Zr dissolved interstitially in a-SiCN:H with 39% H (q = +3, average of the lowest-energy sites of the cells) was studied in r²SCAN (remark: this method missed its lab check; the glass is a bond-switching model), where its distance from Zr to its nearest atom equals 2.07 Å.